Formula; Space group; System; Functional; Principal ¹⁴N hyperfine value (smallest in size) [MHz]; Principal ¹⁴N hyperfine value (middle in size) [MHz]; Principal ¹⁴N hyperfine value (largest in size) [MHz]; Core-polarization part of the isotropic ¹⁴N hyperfine coupling [MHz]
h-boron nitride; P6_3/mmc; (C_B–Al_B) defect complex, at the measured lattice, charge 0, spin 1/2, about C1 symmetry, nucleus: N with 1 C at 1.43 Å and 2 B at 1.45 to 1.49 Å, 1.43 Å from the atom with the most spin; HSE06; -2.64; -5.59; -5.79; 0.28
w-aluminium nitride; -; (Zr_Al–B_Al) defect complex, charge 0, spin 1/2, about C1 symmetry, nucleus: N with 3 Al at 1.86 to 1.87 Å and 1 Zr at 2.11 Å, 2.11 Å from the atom with the most spin; HSE06; 1.91; -3.15; -3.25; -0.94